Calculated properties

2H-MoS2 [P63/mmc], N–vacancy complex (N_S–V_S), 2H phase, experimental lattice constants, charge state +1, C_3v symmetry by DFT-r2SCAN (remark: the structure may be metastable in r2SCAN) -> mean N–Mo distance (defect N to 3 Mo neighbours) 1.930 Å, total spin magnetic moment 0 μB